LAK on r²SCAN geometries gives an O atom (bonded to 2 Ga and 1 Zn; 3.03 Å from the defect) at interstitial H (charge -1; as H on metal; nearest metals Zn at 1.7 Å, Zn at 1.7 Å, In at 2.6 Å, Ga at 3.3 Å and Zn at 3.3 Å) in amorphous InGaZnO4 (remark: such values missed their lab check; a learned potential made the glass; usually not the lowest form at this charge) a quadrupole coupling C_Q of ¹⁷O of 4.23 MHz.